RPBE ΔSCF on r2SCAN+rVV10 geometries gives a Mo atom (in C8H25MoN4; bonded to 4 N, and to Ru of the surface) of reacted Mo(NMe2)4 (turned into C8H25MoN4 (with H from the slab, on Ru)) on Ru(0001), with a full layer of H in fcc hollows (coverage 0.99 per nm²) (remark: not checked against measurements; other products may be lower; less sure for a transition metal in a compound) a core-level Mo 3d5/2 binding-energy shift (relative to Mo bonded to 4 N in gaseous Mo(NMe2)4, after adding the adsorbate-free surface's work function) of 0.72 eV.

r2SCAN with HSE06 band edges gives the iron interstitial (Fe_i) in HfZrO4 [#2] (ordered alloy) (remark: a lower state may be missing; less sure for a partly filled d or f shell; a charge may not be stable; the carriers may be the host's own; the host's gap may be too narrow) a transition level above valence band (-1/-2) of 5.18 eV and a transition level below conduction band (-1/-2) of 0.20 eV.

PBEsol with a finer k-mesh on r2SCAN+rVV10 geometries gives a shorted capacitor of polar (Pca21) Hf0.5Zr0.5O2 (111) between Ru(0001) electrodes (6 cation planes thick, ordered alloy, hcp Ru strained to fit the film, abrupt single-domain model, polarization counted from cubic fluorite, with W in place of all the outermost cations and 1 O added for each outermost cation at its top interface, polarized away from the top interface) (remark: the same calculation in HSE06 missed its lab check; the film became distorted at an interface) an electron barrier (interface that the polarization points away from) of 1.51 eV, an electron barrier (interface that the polarization points toward) of 1.71 eV, a hole barrier (interface that the polarization points away from) of 2.45 eV and a hole barrier (interface that the polarization points toward) of 2.25 eV.

RPBE + a wind-force scattering model predicts that the vacancy-mediated Si self-diffusion jump in YSi [#63] (migration path of 3.84 Å, initial-to-final site vector (0, 0, -1) in crystal coordinates) (remark: the same calculation in r2SCAN missed its lab check; not relaxed in its magnetic state; its sign is often wrong in transition metals) has an electron-wind coefficient K, the wind's effective charge times the resistivity (negative if pushed along the electron flow) (current along the jump) of -132 μΩ cm.

ωB97M(2)//PBE0-D3(BJ) predicts that the gas-phase reaction MoO(NMe2)4 → Mo(O)H(NMe2)3 + MeN=CH2 (remark: not checked against measurements) has a reaction enthalpy at 298 K of 116.1 kJ/mol.

HSE06 ΔSCF on r2SCAN+rVV10 geometries predicts that a Hf atom (bonded to 4 Cl, and to 2 O of the surface) of intact adsorbed HfCl4 on bare non-crystalline InGaZnO4 (adsorbed at a surface density of 0.86 × 10¹⁴ per cm²) (remark: its lab check passed, but had no case like this; one small patch, and a learned potential made the glass; its calibration, in a metal, may not carry over; less sure for a transition metal in a compound) has a core-level Hf 4f7/2 binding energy (from the vacuum level of the adsorbate-free surface, calibrated to one measured line) of 23.21 eV.

transition-state theory on r2SCAN+rVV10 predicts that RuO4 adsorbed on a full inhibitor layer of butyl(dimethylamino)dimethylsilane (bound by SiMe2(nBu)(NMe2) + H* → SiC6H15* + C2H7N; 0.7 per nm²) on methylated amorphous SiO2 (a model of SiOCH), with 2.8 Si-CH3 and 1.4 OH per nm² (1.45 nm² cell, gas at 10 Pa) (remark: not checked against measurements; one patch of a glass that a learned potential made; the slab may have a lower form; with estimated vibrations) has a log10 of the equilibrium fractional coverage by the intact molecule, ignoring reactions (250 °C) of -7.3.

DFT-r2SCAN gives a Zn atom (bonded to 5 O at 1.93 to 2.43 Å) in amorphous In-Ga-Zn oxide (In:Ga:Zn = 1:3:6) (defect-free, quenched sample 3) (remark: such values missed their lab check; a learned potential made the glass) a quadrupole coupling C_Q of ⁶⁷Zn of -23.7 MHz and a field-gradient asymmetry η of 0.56.

rev-vdW-DF2 predicts that loss of a C atom from CCHCHC(C)C* to the Ir(211) surface, leaving CCHCHCC* + C* (remark: this method missed its lab check) has an activation barrier from the adsorbed reactant of 1.57 eV.

HISS predicts that an O vacancy with added H near the interface of amorphous Al2O3 on amorphous InGa3Zn2O8 (4.9 Å into the amorphous InGa3Zn2O8 from interface 1) (remark: one site in one model; a lower structure may be missing; the passivant doesn't stay bonded at the defect; includes a wider rearrangement of the stack; its depth differs with its charge; not checked against measurements) has a passivation reaction energy (negative if exothermic) exchanging atoms with H2 molecules (Fermi level at mid-gap of amorphous InGa3Zn2O8) of -1.98 eV.

optB88-vdW//rev-vdW-DF2 predicts that the rhodium (211) surface with adsorbed CH3O (cell cross-section 1.07 nm^2) (remark: the surface itself rearranges) has a mean formation energy per adsorbate (10.3 per nm², against CH4(g), H2O(g) and H2(g)) of 1.11 eV.

PBE0-D3(BJ)/SMD//B3LYP-D4 gives the reaction CH3C(O)OOH + GeH2F(SiH3) → CH3COOH + GeHF(OH)(SiH3) in aqueous solution (in pure water, 1 M undissociated molecules, continuum solvation only) (remark: checked against only a few measurements) a Gibbs energy of reaction at 25 °C of -374.0 kJ/mol.